Calculated properties

compound, space group, system, theory, remark, bulk modulus [GPa], experiment
tetragonal Zr2PtNiGe2, "P-4m2, tetragonal", -, SevenNet-l3i5+D3(BJ) (machine-learned potential), -, 151, -
beta-LiAl, Fd-3m, -, AM05, -, 54, -
rhombohedral AgHF2 (silver hydrogen fluoride), "R-3m, rhombohedral", -, PBE, -, 37, -
tetragonal LuTaO4 (lutetium tantalate), "I-4m2, tetragonal", -, MACE-MPA-0+D3(BJ) (machine-learned potential), -, 175, -
orthorhombic OsSnO, "Pmn2_1, orthorhombic", -, PBEsol, -, 75, -
tetragonal In3As2Sb, "I-4m2, tetragonal", -, PBEsol, -, 51, -
wurtzite magnesium telluride, -, -, PBE, -, 34, -
hexagonal BeCrN2, "P6_3/mmc, hexagonal", -, MACE-MPA-0 (machine-learned potential), -, 278, -
trigonal CoPdNi, "P3m1, trigonal", -, MACE-MPA-0 (machine-learned potential), -, 188, -
fluorite-type PtSn2, "Fm-3m, cubic", -, r²SCAN, -, 107, -
rhombohedral CdZnS2, "R3m, rhombohedral", -, Stillinger-Weber (force field), -, 79, -
cubic In3GaP4, "P-43m, cubic", -, PBE, -, 63, -
hexagonal SiTa, "P6_3/mmc, hexagonal", -, SevenNet-l3i5 (machine-learned potential), doubtful: it relaxed to a cell whose proportions differ from the given one's by over 8%, 180, -
cubic CsAlS2, "Fd-3m, cubic", -, PBEsol, -, 40, -
monoclinic InGaAl6N8, "Pm, monoclinic", -, PET-MAD-S 1.6 (machine-learned potential), -, 190, -
purple plague (AuAl2), Fm-3m, on the lattice of AuGa2, PET-OMat-S (machine-learned potential), -, 75, -
bcc niobium metal, -, -, MEAM (force field), -, 173, bulk modulus = 170.3 GPa (bcc)
SiS2-type beryllium chloride, -, -, PET-OMAD-S+D3(BJ) (machine-learned potential), -, 13, -
hexagonal GeSi2C3, "P6_3mc, hexagonal", in the SnSi2C3 lattice, r²SCAN, -, 129, -
Cs2CuBiI6, P4/mmm, -, PET-MAD-S 1.6 (machine-learned potential), -, 20, -
cubic MgZnGa4O8, "F-43m, cubic", -, PBE, -, 165, -
orthorhombic TiW2HfSi4, "Pmm2, orthorhombic", -, SevenNet-l3i5 (machine-learned potential), -, 141, -
monoclinic YSc2AlN4, "P2/m, monoclinic", -, PBE, -, 187, -
tetragonal In2GaSb3, "I-4m2, tetragonal", -, PET-MAD-S 1.6 (machine-learned potential), -, 44, -